Calculated properties

DD-PBE0 on HSE06 geometries run on monoclinic zirconium dioxide (No. 14), vacancy-aluminum pair (VO–AlZr), charge 0, spin 1/2, on the O site with 3 Zr at a mean 2.09 Å, about C1 symmetry, nucleus: Zr with 7 O at 2.07 to 2.29 Å, 3.4 Å from the atom with the most spin (remark: not checked against measurements) finished: ⁹¹Zr quadrupole coupling constant CQ = -26.7 MHz